DFT results

Q: What does r2SCAN+rVV10 give for a surface Cu atom (bonded to 9 Cu, and to 2 Si of the adsorbate; 0.1 Å above the adsorbate-free surface's top heavy atom) beside intact adsorbed Si2H6 on clean Cu(111) surface (adsorption density 1.14 nm⁻²) (remark: partly dissociated, with a bond stretched by over 18%; at best metastable, as a reacted form is lower)?
A: The shortest Cu–Cu bond is 2.51 Å, the upper end of the Cu–Cu bond-length range is 2.61 Å, the min. Cu-Si bond length (Si in adsorbate) is 2.30 Å and the max. Cu-Si bond length (substrate-adsorbate) is 2.34 Å.

Task: estimate the LC-ωPBE-D3(BJ)/SMD//B3LYP-D4 with no outer waters result for CH4N2O binding to [Ni(H2O)6]²⁺ in water (giving [Ni(CH4N2O)(H2O)5]²⁺ + H2O) (ligand, in any protonation state: urea) (remark: the same calculation in ωB97M-V/SMD missed its lab check; the method's mean absolute error on like measurements is 8.8 log units).
Answer: decadic logarithm of the complexation constant at 25 °C 1.5

Task: estimate the r2SCAN-D4/SMD//B3LYP-D4 with 12 explicit outer waters result for the aqueous acid–base equilibrium [Si(C4H5O6)(OH)3] ⇌ H⁺ + [Si(C4H4O6)(OH)3]⁻ (ligand, in any protonation state: L-tartrate) (remark: the same calculation in ωB97M-V/SMD missed its lab check; the method's mean absolute error on like measurements is 2.6 log units).
Answer: pK_a at 25 °C 3.4

Q: What does r2SCAN + T-matrix and Boltzmann transport give for S on As's site in cubic BAs (F-43m) (charge +1, no free-carrier scattering, 1e20 defects/cm³) (remark: this method missed its lab check on dopants that give free carriers)?
A: The phonon thermal conductivity at 300 K with mean free paths limited to 20 nm by boundary scattering is 20.4 W/(m·K), the phonon thermal conductivity at 300 K with mean free paths limited to 100 nm by boundary scattering is 62.8 W/(m·K) and the phonon thermal conductivity at 300 K with mean free paths limited to 1000 nm by boundary scattering is 156 W/(m·K).

Q: What does LDA on r2SCAN geometries give for the intrinsic stacking fault on (111) in ZnS (zinc sulfide) (F-43m) (2% biaxial compressive strain in the plane)?
A: The −eΔφ across the fault, going toward the cation face (φ = electrostatic potential) is -0.011 eV.

Q: What does transition-state theory on r2SCAN+rVV10 give for the reaction [C4H9O]* + Ru(tmm)(CO)3 → [C4H9O]Ru(tmm)(CO)2* + CO (Ru(tmm)(CO)3 = tricarbonyl(trimethylenemethane)ruthenium) at a full inhibitor layer of butanal (bound by butanal + H* → C4H9O*; 3.0 per nm²) on monoclinic ZrO2(-111), hydroxylated (4.5 bridging OH per nm²) (A = 1.33 nm², P = 10 Pa) (remark: not checked against measurements; an unconfirmed saddle; with estimated vibrations)?
A: The Arrhenius activation energy E_a with the adsorbed state as initial state, T = 250 °C is 2.05 eV, the log10 of the pre-exponential factor for the reaction from the adsorbed state in s⁻¹ at 250 °C is 13.2, the decadic logarithm of the rate coefficient in s⁻¹ for reaction out of the adsorbed state at 250 °C is -6.5, the log10(k_−1/s⁻¹) for the reverse step at 250 °C is 12.6 and the log10 of the reaction probability per surface collision at 250 °C is -19.4.

Q: What does LAK on r2SCAN geometries give for an O atom (neighbours In at 2.08 Å (which has 6 O), In at 2.17 Å (6 O), In at 2.17 Å (5 O), In at 2.63 Å (5 O); 2.7 Å from the defect) at interstitial H (charge -1; as H on metal; nearest metals In at 1.8 Å, In at 2.0 Å, Ga at 2.8 Å, In at 3.0 Å and In at 3.6 Å) in amorphous In-Ga-O with In:Ga = 1:2 (remark: such values missed their lab check; a learned potential made the glass; usually not the lowest form at this charge; includes a lasting rearrangement of the glass)?
A: The ¹⁷O NMR quadrupolar coupling parameter C_Q is -2.51 MHz and the quadrupole asymmetry parameter η is 0.63.

Q: What does r2SCAN+rVV10 give for a C monomer on Ru(0001) (remark: the program warned about an electronic state)?
A: The energy in the hcp hollow less that in the fcc hollow is -0.607 eV.

Q: What does DFT-r2SCAN give for an In atom (with a share of the trapped electrons; neighbours O at 2.09, 2.13, 2.21 and 2.22 Å; nearest metal In at 2.84 Å; 2.54 Å from the defect) at interstitial H (charge -1; as a hydroxyl; nearest metals Ga at 2.4 Å, In at 2.5 Å, In at 2.6 Å, Zn at 2.7 Å and In at 3.0 Å) in amorphous multicomponent oxide with In, Ga and Zn cations in a mole ratio of 2:1:1 (remark: such values missed their lab check, which had only other elements; a learned potential made the glass; it may ionize in a larger cell; metals trap two of the electrons, and in HSE06 such forms are almost never as stable as charge +1)?
A: The quadrupole coupling constant C_Q of ¹¹⁵In is 207 MHz and the quadrupole asymmetry parameter η is 0.72.

Task: estimate the B2GP-PLYP-D3(BJ)//ωB97X-D3(BJ) result for dissociative ionization of gaseous C4H2 by electron impact to give CHCC + CH⁺ + 2 e⁻ (parent molecule: butadiyne) (remark: this method's mean absolute error is over its lab check's limit).
Answer: thermodynamic energy threshold E_thr at 0 K 19.67 eV

Q: What does r2SCAN molecular dynamics give for one impact of a neutral 25 eV Ar atom on Si(100)-(2×1), with one F on each dimer atom (incident along the normal, aimed at a point 0.1 Å from the highest Si atom, on a line that passes 0.59 Å from F 1.5 Å above the top and 0.10 Å from Si at the top, slab at 0 K, depths below the host's highest atom, negative above it) (remark: one trajectory, not a mean)?
A: The depth of the impinging particle after 1.2 fs of simulation time is -4.69 Å, the depth of the impinging particle after 7.1 fs of simulation time is -4.04 Å, the depth of the impinging particle after 13.1 fs of simulation time is -3.39 Å, the depth of the impinging particle after 19.7 fs of simulation time is -2.76 Å, the depth of the impinging particle after 21.3 fs of simulation time is -2.63 Å and the depth of the impinging particle after 30.3 fs of simulation time is -2.14 Å.

Task: estimate the DFT-HSE06 result for a nickel interstitial defect in monoclinic HfO2 (charge +3, spin 1/2, about C1 symmetry, nucleus: O with 4 Hf at 2.15 to 2.34 Å and 1 Ni at 2.42 Å, 2.42 Å from the atom with the most spin).
Answer: ¹⁷O hyperfine coupling (A_xx + A_yy + A_zz)/3 -28.3 MHz, anisotropic ¹⁷O hyperfine coupling constant b (A∥ = a + 2b) -14.8 MHz, eQV_zz/h at the ¹⁷O nucleus -2.99 MHz, η 0.58, net unpaired spin inside the atomic Voronoi polyhedron 0.083 electrons and integrated s spin density inside the atomic PAW sphere 0.004 electrons